Simulation summary

Calculations on Ga2InN3 (Cmc2_1) with r2SCAN+rVV10 yield a m_h* along the heaviest direction of 1.81 mₑ, a separation ΔE between the top valence band and the next lower band at the hole band edge of 0.00 eV, a closest approach in energy of the top valence band to the next lower band around the VBM of 0.00 eV and a magnitude of the exchange splitting of the valence band edge of 0.00 eV.